formula & symmetry & theory & remark & E_form [eV per atom] \\
\hline
Sn4O3Se3Te2 & Pm & DFT (PBEsol) & doubtful: it includes the strain energy of another functional's geometry & -0.50 \\